crystal  space group  system  theory  remark  E_surf [J/m²]
GdCu  Pm-3m  (110) surface, 12.2 Å film  HSEsol  doubtful: it includes the strain energy of another functional's geometry  1.10
ZrNbAlC (11-20)  P-6m2, hexagonal  7.9-Å-thick slab  r2SCAN  -  2.29